Measurements on Fe2O3 (R-3c) find an ordered moment of 4.9 μB (hematite, for Fe, bulk). When Fe2O3 (space group R-3c, #167) is calculated with r2SCAN meta-GGA (remark: doubtful: the run may have ended in a false, metastable or unconverged electronic or spin state), the density of states within about 0.4 eV of the Fermi level is 0.288 states/eV per atom, the spin polarisation near the Fermi level is -95.07 % and the largest spin moment on one atom is 0.981 μB.

We ran DFT (PBEsol) on a neutral palladium vacancy defect (next to 8 Pd and 4 Ti) in Ti2Pd5 (space group P-1, #2) (supercell of 28 atoms) and found that its density of states within about 0.4 eV of the Fermi level is 0.746 states/eV per atom.

When Y8ZnAl2 (space group C2/m, #12) is calculated with PBEsol+SOC, the density of states within about 0.4 eV of the Fermi level is 1.105 states/eV per atom.

We ran r2SCAN+SOC on V3Mo3Sn2 (space group R32, #155) and found that its density of states within about 0.4 eV of the Fermi level is 0.534 states/eV per atom.

When Pt3Ag3Te8 (space group R-3m) is calculated with HSEsol, the density of states within about 0.4 eV of the Fermi level is 0.408 states/eV per atom.

We ran r2SCAN+D3(BJ)-ATM on Lu substituting for Zr in rock-salt ZrN (space group Fm-3m) (1 in 27) and found that its density of states within about 0.4 eV of the Fermi level is 0.298 states/eV per atom.

When Hf2Au2In (space group P4_2/mnm, #136) is calculated with r2SCAN+rVV10+SOC, the density of states within about 0.4 eV of the Fermi level is 0.498 states/eV per atom.

We ran r2SCAN meta-GGA on Ta2NbMoCo2 (space group Fmm2) and found that its density of states within about 0.4 eV of the Fermi level is 0.889 states/eV per atom.

We ran DFT (PBEsol) on MgCd3HgO5 (space group Cm, #8) and found that its density of states within about 0.4 eV of the Fermi level is 0.134 states/eV per atom.

When a neutral aluminum vacancy defect (site 2 of 2) in Sc2HfNiCu2Al3 (space group Cm, #8) (supercell of 27 atoms) is calculated with DFT (PBEsol), the density of states within about 0.4 eV of the Fermi level is 0.641 states/eV per atom.

When Ag substituting for Sb in Cu3SbSe4 (space group I-42m) (1 in 4) is calculated with rMS-RPBEl, the density of states within about 0.4 eV of the Fermi level is 0.458 states/eV per atom.

We ran DFT (PBEsol) on α-TiPt and found that its density of states within about 0.4 eV of the Fermi level is 1.007 states/eV per atom.

We ran HISS on CaNiGa4 (space group Pmma, #51) and found that its density of states within about 0.4 eV of the Fermi level is 0.235 states/eV per atom.

When WNi3 (space group I4/mmm) is calculated with BEEF-vdW, the density of states within about 0.4 eV of the Fermi level is 0.693 states/eV per atom.

When a neutral iridium antisite on the rhodium site in MgIrRhAl (space group F-43m, #216) (supercell of 32 atoms) is calculated with r2SCAN+D3(BJ)-ATM, the density of states within about 0.4 eV of the Fermi level is 0.287 states/eV per atom.

When tin replacing silicon in LaPd2Al4Si (space group P4/nmm, #129) (1 out of 4) is calculated with DFT (PBEsol), the density of states within about 0.4 eV of the Fermi level is 0.364 states/eV per atom.

When nickel replacing zinc (9-fold site) in Y2PtZn5 (space group P2_1/m, #11) (1 out of 20) is calculated with r2SCAN meta-GGA, the density of states within about 0.4 eV of the Fermi level is 0.487 states/eV per atom.

We ran r2SCAN meta-GGA on a neutral gold antisite on the indium site (site 2 of 2) in Pd15AuIn4 (space group P4/mmm, #123) (supercell of 40 atoms) and found that its density of states within about 0.4 eV of the Fermi level is 0.820 states/eV per atom.

We ran HSE12 on Au7Ag2 (space group P-31m) and found that its density of states within about 0.4 eV of the Fermi level is 0.226 states/eV per atom.

We ran DFT (PBEsol) on copper replacing germanium (5-fold site) in Ca2Ir4InGe3 (space group C222, #21) (1 out of 9) and found that its density of states within about 0.4 eV of the Fermi level is 0.426 states/eV per atom.

When TiAl5 (space group C2/m, #12) is calculated with DFT-LDA, the density of states within about 0.4 eV of the Fermi level is 0.636 states/eV per atom.

Experimentally, CoFe (Pm-3m) has an ordered moment of 2.8 μB (for Fe, ordered alloy, approximate, neutron diffraction and magnetization). We ran DFT-LDA on α′-CoFe and found that its density of states within about 0.4 eV of the Fermi level is 1.073 states/eV per atom, its spin polarisation near the Fermi level is -65.54 % and its largest spin moment on one atom is 2.595 μB.

We ran SCAN+rVV10 on a neutral molybdenum antisite on the tungsten site in TaW2Mo5 (space group I4/mmm, #139) (supercell of 32 atoms) and found that its density of states within about 0.4 eV of the Fermi level is 0.455 states/eV per atom.

We ran r2SCAN meta-GGA on As substituting for P in BaSrPd2P2 (space group P-3m1) (1 in 8) and found that its density of states within about 0.4 eV of the Fermi level is 0.533 states/eV per atom.